DFT results

BPO4 (C222_1, no. 20) | r2SCAN | volumetric mass density: 2.87 g/cm^3 | energy relative to competing phases: 17 meV per atom | atomisation energy per atom: 5.92 eV/atom; vs measured: BPO4 (high-cristobalite type, I-4): density = 2.76 g/cm³ (flotation)
MnFeSc2O6 (Pc, no. 7) | r2SCAN | volumetric mass density: 4.55 g/cm^3 | atomisation energy per atom: 6.12 eV/atom
KBiP2S6 (P2_1, no. 4) | r²SCAN+rVV10 | volumetric mass density: 3.49 g/cm^3 | energy relative to competing phases: -30 meV per atom | atomisation energy per atom: 3.54 eV/atom
PbHgF3 (I4/mmm, no. 139) | r2SCAN | volumetric mass density: 9.08 g/cm^3 | energy relative to competing phases: 52 meV per atom | atomisation energy per atom: 3.21 eV/atom
KNa2FeF6 (C2/m) | r²SCAN+U | volumetric mass density: 2.58 g/cm^3 | energy relative to competing phases: 143 meV per atom
NaSbS2 (Fd-3m, no. 227) | r2SCAN | volumetric mass density: 3.82 g/cm^3 | energy relative to competing phases: 66 meV per atom | atomisation energy per atom: 3.12 eV/atom; vs measured: NaSbS2 (β, NaCl type, high-temperature modification, Fm-3m): density = 3.54 g/cm³ (directly measured, not X-ray density)
LaEu2Be2Si4 (Amm2) | r2SCAN | volumetric mass density: 5.23 g/cm^3 | atomisation energy per atom: 4.45 eV/atom | density of states at the Fermi level: 0.42 per eV per atom
LaTiOsO6 (P2/m, no. 10) | r2SCAN | volumetric mass density: 6.56 g/cm^3 | energy relative to competing phases: 21 meV per atom | atomisation energy per atom: 6.38 eV/atom
Cu2Co3O8 (C2/m, no. 12) | r2SCAN | volumetric mass density: 5.87 g/cm^3 | energy relative to competing phases: 27 meV per atom | atomisation energy per atom: 4.43 eV/atom | density of states at the Fermi level: 0.29 per eV per atom
LaOBr (P4/nmm, no. 129) | r²SCAN+rVV10 | volumetric mass density: 6.13 g/cm^3 | energy relative to competing phases: -184 meV per atom | atomisation energy per atom: 6.19 eV/atom; vs measured: density = 6.11 g/cm³ (PbFCl type, X-ray density from lattice constants, X-ray diffraction)
NaGd2AsS2 (P-3m1, no. 164) | PBE | volumetric mass density: 5.42 g/cm^3 | energy relative to competing phases: 8 meV per atom | atomisation energy per atom: 4.66 eV/atom
Cu5Te2 (R-3m, no. 166) | rev-vdW-DF2 | volumetric mass density: 7.61 g/cm^3 | energy relative to competing phases: 26 meV per atom | density of states at the Fermi level: 0.37 per eV per atom